Simulation summary

When CHOH adsorbed on Ru(0001) precovered with 1.9 (MeCp) per nm² (1.59 nm² cell) is calculated with optB88-vdW//rev-vdW-DF2 (remark: the same calculation in rev-vdW-DF2 missed its lab check on clean surfaces; an adsorbed state may be short-lived), the reaction energy to form it from the gases CH4, H2O and H2 is 1.21 eV.
When an excess fluorine atom in a-Ta75Si25 (single cell, highest saddle point on the lowest-barrier percolation path, Ta neighbors at 2.10, 2.11 and 2.47 Å, no ZPE correction) is calculated with PBEsol on rescaled r2SCAN geometries (remark: not checked against measurements; for H in metallic glasses such barriers are mostly above the measured ones; a learned potential made the glass), the Ea for permeation from F2(g) per atom is -0.56 eV and the diffusion activation energy is 1.55 eV.